[r2SCAN+rVV10] Na2ReO3 (space group No. 11): net magnetization = 0.00 μB per atom
[DFT (r2SCAN)] Sc3Co4P4 (space group No. 71): net magnetization = 0.00 μB per atom
[DFT (r2SCAN)] Pr2Mn3Cu9As7 (space group P-6) (remark: 4f moments left out; the magnetic order is undecided): net magnetization = 0.23 μB per atom
[DFT (r2SCAN)] CoMn2Ti2S8 (space group No. 12): net magnetization = 0.69 μB per atom
[r2SCAN+rVV10] GaAlO3 (space group No. 33): net magnetization = 0.00 μB per atom
[vdW-DF-cx] Pt3Se4 (space group No. 166): net magnetization = 0.00 μB per atom
[DFT (r2SCAN)] MnGaAl (space group No. 129): net magnetization = 0.00 μB per atom
[r2SCAN+rVV10] ScTiO (space group P4/nmm): net magnetization = 0.00 μB per atom